Calculated properties

Sc3InCr2O12 (#38) / LAK (remark: doubtful: it includes the strain energy of another functional's geometry) / E_mix (ref. In2CrO6 and Sc2CrO6, both I-42m): 7.956 meV per atom